Calculated properties

C3CoNb3 (space group P4/mmm, No. 123) by DFT (r2SCAN) => crystal density 7.76 g/cc, cohesive energy (E_coh) 7.23 eV/atom, DOS(EF) 0.288 per eV per atom